Computed values

With r2SCAN+U, we obtain for neutral Vac(Ni) in columbite-type NiV2O6 in Pbcn, #60 a change of the net moment by a vacancy of -4 μB.

With DFT-r2SCAN, we obtain for La2Pd2Se in P-3m1 an energy of formation of -1.18 eV per atom.

With r2SCAN+rVV10, we obtain for CsSr7Ni12 in P3m1 a density of 4.77 g/cm³, an energy above competing phases of 67 meV/atom, a cohesive energy of 3.62 eV/atom and a states at Fermi level of 0.64 per eV per atom.

Calculations on the (001) facet of orthorhombic As1 Ge1 Hf2 Ir1 Sc1 in Pmmn, #59 (slab: large) with RPBE yield an adsorption energy of CO by RPBE of -0.54 eV.

Calculations on monoclinic Ba5 K2 Nb8 O26 in C2/m, #12 with DFT-r2SCAN yield a bulk modulus of 51 GPa.

Calculations on Sr6WO6F6 in R-3 with r2SCAN+rVV10 yield a bulk modulus of 91 GPa.

With r2SCAN+rVV10, we obtain for rhombohedral N5 Na1 Sc2 Ta2 in R-3m, #166 a net moment of 0.00 μB per atom.

With DFT-r2SCAN, we obtain for the (012) surface of Y2AlGe in P21/m a surface energy of 1.13 J/m².

Calculations on the (001) facet of orthorhombic Au1 Ba1 Te3 Y1 in Cmcm, #63 with r2SCAN+rVV10 yield a surface energy of 0.57 J/m².

With DFT-r2SCAN, we obtain for monoclinic Nb3 O20 Ta5 in C2/m, #12 a net moment of 0.00 μB per atom.

Calculations on the (110) facet of cubic Ba1 Pd1 Si1 in P2_13, #198 with RPBE yield an adsorption energy of N by RPBE of -0.57 eV, an adsorption energy of N2 by RPBE of -0.09 eV and an adsorption energy of N less that of N2 by RPBE of -0.48 eV.

Calculations on tetragonal Ba2 Cu1 In1 S4 in I-4, #82 with DFT-HSE06 yield a net moment of 0.00 μB per atom.

Calculations on tetragonal In1 Ni2 Sc2 in I4_1/amd, #141 with DFT-r2SCAN yield a density of 6.15 g/cm³, an energy above competing phases of 17 meV/atom, a cohesive energy of 4.48 eV/atom and a states at Fermi level of 0.57 per eV per atom.

Calculations on trigonal Al4 In1 in P-3, #147 with DFT-r2SCAN yield a net moment of 0.00 μB per atom.

Calculations on rhombohedral Ba1 O8 Rb2 W2 in R-3m, #166 with DFT-r2SCAN yield a net moment of 0.00 μB per atom.

Calculations on orthorhombic Be1 Cd1 S2 in Pca2_1, #29 with r2SCAN+rVV10 yield a calculated band gap of 3.01 eV.

Calculations on hexagonal F6 Si1 Tl2 in P6_3mc, #186 with DFT-r2SCAN yield a mean surface energy of the equilibrium shape of 0.16 J/m², an elongation of the equilibrium shape of 1 and a formation energy of a 5 nm particle of -2.849 eV per atom.

With r2SCAN+U, we obtain for triclinic Ba4 Mn3 O28 P8 Ti1 in P1, #1 an energy of formation of -2.82 eV per atom.

With DFT-r2SCAN, we obtain for the (31-3) facet of monoclinic C5 Ce2 Ta4 in C2/m, #12 a work function of 2.94 eV.

With DFT-r2SCAN, we obtain for trigonal Ge8 Ru1 Te2 in P-3m1, #164 a volume of 23.8 Å³ per atom.

With r2SCAN+rVV10, we obtain for tetragonal Ga1 Rb1 Te2 in I-42d, #122 a density of 4.66 g/cm³, an energy above competing phases of 46 meV/atom and a cohesive energy of 3.02 eV/atom.

Calculations on Co3Ge in P-6m2 with DFT-PBEsol yield a largest atomic moment of 1.89 μB, a magnetisation of 0.00 T, a size of the spin polarisation at Fermi level of 0.00 % and a lead of parallel spins over the best other order of -11 meV per magnetic atom.

With r2SCAN+rVV10, we obtain for the (101) facet of tetragonal Cd6 Cs2 S7 in P4_2nm, #102 a surface energy of 0.56 J/m².

With DFT-r2SCAN, we obtain for the (201) facet of orthorhombic Au5 Cu2 Ni1 in Pbam, #55 (NSP calculation) a surface energy of 1.12 J/m².